DFT results

Formula  Space group  Case  Functional  Remark  Net magnetic moment [μB per atom]
Cs2NaMnH6  P-3m1  spins 120° spiral  WC  -  0.0
TiMoS2Te2  P-6m2  (0001) plane strained biaxially by +0.75%  LDA  doubtful: the smearing may have much effect on the result  0.0
CuSiF6 (copper fluorosilicate)  P-1  at the lattice parameters of CuGeF6  r2SCAN  -  0.1
SrIrRhO6  P-31m  -  PBEsol  -  0.1
C6H16CoN10O8  P-1  (001) plane strained biaxially by +2.4%  optPBE-vdW  -  0.1
Co2CrGaO6  R3  (0001) plane strained biaxially by +0.8%  HSE06  -  0.3
WCo6  I4/mmm  -  TM  -  1.4
CuCoRhF6  P312  -  r2SCAN  -  0.3
NiB2O4 (nickel metaborate)  C2/c  parallel spins  SOGGA  -  0.3
CrS (chromium(II) sulfide)  P63/mmc  -  r2SCAN  not the ground state  2.0
CrSiO3  Pmma  ↑↑↓ spin order  PBEsol+SOC  -  0.3
EuSrTi2O6  I-42m  (001)-plane biaxial strain: +1.5%, cell clamped out of plane  PBEsol  -  0.7